DFT results

L12 Ni$_3$Fe, (111) face, 4.1 Å thick
functional: GGA-PBE
spin polarization near E$_F$: -66.59 %
maximum local spin moment: 2.929 μB

cubic NiCr$_2$O$_4$, neutral point defect O$_{i}$, 28-atom simulation cell
functional: r²SCAN
spin polarization near E$_F$: 83.15 %
net spin magnetic moment per cell: 14 μB
maximum local spin moment: 2.812 μB